{"compound": "amorphous InGaZnO4", "system": "O atom (bonded to 1 In, 1 Ga and 2 Zn; to 1 In, 1 Ga and 1 Zn without the defect; 3.58 Å from the defect) at interstitial H (charge +1; as a hydroxyl; nearest metals Zn at 2.5 Å, Zn at 2.5 Å, In at 2.6 Å, In at 2.8 Å and In at 3.1 Å)", "method": "LAK on r²SCAN geometries", "remark": "such values missed their lab check; a learned potential made the glass; includes a lasting rearrangement of the glass", "quadrupole coupling C_Q of ¹⁷O [MHz]": -2.67}
{"compound": "amorphous In-Ga-Zn oxide (In:Ga:Zn = 4:1:1)", "system": "O atom (bonded to 4 In; 2.38 Å from the defect) at an O vacancy (charge +2; the missing O was bonded to 4 In; nearest metals In at 2.2 Å, In at 2.2 Å, In at 2.7 Å, In at 3.4 Å and In at 3.7 Å)", "method": "HSE06 on r²SCAN geometries", "remark": "such values missed their lab check; a learned potential made the glass; includes a lasting rearrangement of the glass", "quadrupole coupling C_Q of ¹⁷O [MHz]": -3.18}
{"compound": "amorphous In-Ga-Zn-O (In:Ga:Zn = 5:1:3)", "system": "O atom (bonded to 2 In and 2 Zn at 1.89 to 2.29 Å), quenched sample no. 4, free of defects", "method": "r²SCAN with semicore states", "remark": "such values missed their lab check; a learned potential made the glass", "quadrupole coupling C_Q of ¹⁷O [MHz]": 1.86}
{"compound": "non-crystalline In-Zn oxide of metal composition In:Zn = 1:1", "system": "O atom (bonded to 2 In and 2 Zn at 2.01 to 2.18 Å), quenched sample no. 3, free of defects", "method": "HSE06 on r²SCAN geometries", "remark": "such values missed their lab check; a learned potential made the glass", "quadrupole coupling C_Q of ¹⁷O [MHz]": 2.70}
{"compound": "non-crystalline In-Zn oxide of metal composition In:Zn = 1:2", "system": "O atom (bonded to 2 In and 2 Zn; 2.58 Å from the defect) at interstitial H (charge -1; as H on metal; nearest metals Zn at 1.6 Å, In at 2.0 Å, Zn at 2.3 Å, Zn at 2.8 Å and In at 3.3 Å)", "method": "r2SCAN meta-GGA", "remark": "such values missed their lab check; a learned potential made the glass; usually not the lowest form at this charge", "quadrupole coupling C_Q of ¹⁷O [MHz]": 2.33, "field-gradient asymmetry η": 0.61}
{"compound": "amorphous In-Ga-Zn-O (In:Ga:Zn = 2:1:1)", "system": "O atom (bonded to 2 In and 1 Zn; 3.20 Å from the defect) at an O vacancy (charge +2; the missing O was bonded to 2 In, 1 Ga and 1 Zn; nearest metals In at 2.1 Å, Zn at 2.4 Å, Ga at 2.4 Å, In at 2.7 Å and In at 3.5 Å)", "method": "HSE06 on r²SCAN geometries", "remark": "such values missed their lab check; a learned potential made the glass; the structure isn't a minimum in HSE06", "quadrupole coupling C_Q of ¹⁷O [MHz]": 6.66}
{"compound": "non-crystalline In-Ga oxide of metal composition In:Ga = 1:1", "system": "O atom (bonded to 2 In and 2 Ga at 2.01 to 2.18 Å), quenched sample no. 1, free of defects", "method": "r²SCAN with semicore states", "remark": "such values missed their lab check; a learned potential made the glass; the sign means little, as η is near 1", "quadrupole coupling C_Q of ¹⁷O [MHz]": 2.64}
{"compound": "amorphous In-Ga-Zn-O (In:Ga:Zn = 5:1:6)", "system": "O atom (bonded to 2 In and 2 Zn; 2.78 Å from the defect) at an O vacancy holding one H (charge -1; as H on metal; the missing O was bonded to 1 In, 1 Ga and 2 Zn; nearest metals Zn at 2.0 Å, In at 2.1 Å, Zn at 2.3 Å, Ga at 2.4 Å and Zn at 2.9 Å)", "method": "HSE06 on r²SCAN geometries", "remark": "such values missed their lab check; a learned potential made the glass; it may ionize in a larger cell; metals trap two of the electrons, and in HSE06 such forms are almost never as stable as charge +1", "quadrupole coupling C_Q of ¹⁷O [MHz]": 1.84}
{"compound": "non-crystalline In-Zn oxide of metal composition In:Zn = 2:1", "system": "O atom (bonded to 2 In and 2 Zn; 3.77 Å from the defect) at interstitial H (charge -1; as a hydroxyl; nearest metals In at 2.3 Å, Zn at 2.3 Å, In at 2.4 Å, In at 2.5 Å and In at 2.9 Å)", "method": "r2SCAN meta-GGA", "remark": "such values missed their lab check; a learned potential made the glass; it may ionize in a larger cell; metals trap two of the electrons, and in HSE06 such forms are almost never as stable as charge +1; includes a lasting rearrangement of the glass", "quadrupole coupling C_Q of ¹⁷O [MHz]": -2.65, "field-gradient asymmetry η": 0.60}
{"compound": "amorphous In-Ga-Zn-O (In:Ga:Zn = 3:2:1)", "system": "O atom (bonded to 3 In and 1 Ga; 3.64 Å from the defect) at an O vacancy (charge 0; the missing O was bonded to 2 In and 2 Ga; nearest metals In at 1.9 Å, Ga at 2.2 Å, In at 2.3 Å, Ga at 2.4 Å and In at 2.9 Å)", "method": "r2SCAN meta-GGA", "remark": "such values missed their lab check; a learned potential made the glass; the sign means little, as η is near 1", "quadrupole coupling C_Q of ¹⁷O [MHz]": 3.18, "field-gradient asymmetry η": 1}
{"compound": "amorphous In-Ga oxide (In:Ga = 1:5)", "system": "O atom (bonded to 3 Ga; 3.43 Å from the defect) at an O vacancy holding two H (charge 0; as two H on metals; the missing O was bonded to 1 In and 3 Ga; nearest metals Ga at 2.1 Å, Ga at 2.1 Å, In at 2.3 Å, Ga at 2.8 Å and In at 3.5 Å)", "method": "LAK on r²SCAN geometries", "remark": "such values missed their lab check; a learned potential made the glass", "quadrupole coupling C_Q of ¹⁷O [MHz]": 4.14}
{"compound": "amorphous In-Ga-Zn-O (In:Ga:Zn = 1:3:2)", "system": "O atom (bonded to 3 Ga and 1 Zn; 3.37 Å from the defect) at an O vacancy holding two H (charge 0; as two H on metals; the missing O was bonded to 2 Ga and 1 Zn; nearest metals Ga at 1.7 Å, Zn at 2.0 Å, Ga at 2.0 Å, Ga at 3.1 Å and In at 3.4 Å)", "method": "HSE06 on r²SCAN geometries", "remark": "such values missed their lab check; a learned potential made the glass", "quadrupole coupling C_Q of ¹⁷O [MHz]": -1.11}